Calculated properties

1. cobalt diffusion along the (10-13)[1-210] symmetric tilt grain boundary in hexagonal close-packed ruthenium: DFT-r2SCAN (remark: this method missed its lab check) migration barrier of the pair of substitutional Co and a vacancy on Ru sites (along [1-210]) 1.12 eV, migration barrier of the pair of substitutional Co and a vacancy on Ru sites (along [30-3-2]) 2.70 eV, migration barrier of the Co interstitial or interstitialcy (along [1-210]) 2.10 eV, migration barrier of the Co interstitial or interstitialcy (along [30-3-2]) 3.22 eV